Computed values

r2SCAN gives Hf2WSn3 (R-3m) a frequency of the lowest Γ-point optical mode (negative values denote imaginary frequencies) of -78.98 cm^-1. PBEsol gives tetragonal BaCuGe3 (#107) a frequency of the lowest Γ-point optical mode (negative values denote imaginary frequencies) of 100.1 cm^-1. PET-OMAD-S (machine-learned potential) predicts that tetragonal Hf2Ir2BiSb (#115) has a Hill shear modulus of 54.13 GPa, an E_VRH of 145.3 GPa, an elastic stiffness coefficient c11 of 233.2 GPa, an elastic stiffness coefficient c12 of 113.0 GPa, an elastic stiffness coefficient c13 of 119.5 GPa and an elastic stiffness coefficient c33 of 213.3 GPa. HISS predicts that rhombohedral GeTiO3 (#148) has a calculated band gap of 2.55 eV. MS2 predicts that orthorhombic SrLuAuSTe2 (#63) (remark: doubtful: it includes the strain energy of another functional's geometry) has a ΔHf of -1.29 eV atom⁻¹. WC gives In3Al2PAs4 (R3m) (remark: doubtful: it includes the strain energy of another functional's geometry) a ΔHf of -0.29 eV atom⁻¹. HSE06 predicts that trigonal MgZn3Se2Te2 (#156) (8 GPa) has a cell volume per atom of 23.9 Å³ per atom. DD-RSH-CAM predicts that orthorhombic Ca8SeSTe6 (#25) has a calculated band gap of 3.80 eV.